First-principles data

[HSEsol] rhombohedral As2PbSe2Te2 in R-3m, #166, atomically thin sheet, 2 layers thick: calculated minimum direct energy gap = 0.778 eV
[DFT-r2SCAN] orthorhombic AsGa2InP2 in Imm2, #44, (010) slab, 6.0 Å slab: calculated minimum direct energy gap = 1.150 eV
[PBE+D4] GaAlN2 in R3m: calculated minimum direct energy gap = 2.738 eV
[DFT (LDA)] trigonal Al5GaN6 in P31m, #157, (10-10) slab, 9.4 Å slab: calculated minimum direct energy gap = 2.909 eV